Y₃MgIn₂ (space group No. 65) by DFT (r2SCAN) -> In NQCC (absolute value) 51.6 MHz, max. NQR freq. (In) 8.55 MHz
Y₃Ge₂S (space group No. 71) by DFT (r2SCAN) -> S NQCC (absolute value) 0.603 MHz, max. NQR freq. (S) 0.304 MHz